revTPSS run on B2CdLi in P-6m2, P = 6 GPa finished: density of states within about 0.2 eV of the Fermi level = 0.214 states/eV per atom, mean Fermi velocity = 8.923 10⁵ m/s